DFT results

| crystal | symmetry | system | theory | result |
|---|---|---|---|---|
| (1 0 5) TbMn2Si2 surface | #139 | - | DFT (r2SCAN) | work function Φ 3.6 eV |
| Zr2TaC2 | C2/c | dilute V solute | DFT (r2SCAN) | dilute heat of solution of V 0.41 eV; heat of solution of vanadium at its solubility limit 0.56 eV; relaxation volume of the V solute -3.5 Å³ |